- Rh5Y [P6/mmm]: r2SCAN formation energy -0.32 eV/atom
- G-phase Fe16Ta6Si7 [Fm-3m]: r2SCAN formation energy -0.31 eV/atom
- Cs2Te2 [P63/mmc]: r2SCAN formation energy -1.06 eV/atom
- BeWO4 (beryllium tungstate) [P2/c]: r2SCAN formation energy -2.40 eV/atom
- Cu2ZnSiSe2S2 [C2]: r2SCAN formation energy -0.58 eV/atom
- TiNiP [Pnma]: r2SCAN formation energy -1.13 eV/atom
- SnNa2Te4 [P21/c]: r2SCAN formation energy -0.56 eV/atom
- MgGeAs2 [I-42d]: r2SCAN formation energy -0.36 eV/atom
- CuCd2AlSe4 [I-42m]: r2SCAN formation energy -0.74 eV/atom
- Sc2Ni [Fd-3m]: r2SCAN formation energy -0.32 eV/atom
- SiP4Se8 [F-43m]: r2SCAN+rVV10 formation energy -0.04 eV/atom
- SrTeO4 (strontium tellurate) [Pbcn]: r2SCAN formation energy -1.99 eV/atom
- Sn6Fe6Zr [P6/mmm]: r2SCAN formation energy -0.04 eV/atom
- Fe6AlGe [P4/mmm]: r2SCAN formation energy -0.10 eV/atom
- Hf4C2O [C2/m]: r2SCAN formation energy -1.41 eV/atom
- Ti3Ba3O8 [P-1]: r2SCAN+U formation energy -3.24 eV/atom
- Al3MnY2 [R-3m]: PBEsol formation energy -0.39 eV/atom
- V3Ca5O12 [Pnma]: r2SCAN formation energy -3.09 eV/atom
- AlCoEr [Amm2]: r2SCAN formation energy -0.38 eV/atom
- Zn2GeSiN4 [P21]: r2SCAN formation energy -0.64 eV/atom
- BaSiP2 [C2/c]: HSE06 formation energy -0.83 eV/atom
- Al4FeTb [P21/m]: r2SCAN formation energy -0.35 eV/atom
- Al2Cr5C3 [R-3m]: r2SCAN formation energy -0.09 eV/atom
- Th2C2Bi [C2/c]: r2SCAN formation energy -0.61 eV/atom